Simulation summary

Crystal & Space group & System & Functional & Calculated band gap [eV] \\
\hline
HfTaSe4 & P-3m1 & +1.5% biaxial strain in the (0001) plane & MS-PBEl & 0.00 \\
URh2Si2 & I4/mmm & +2.4% biaxial strain in the (110) plane & GGA-PBEsol & 0.00 \\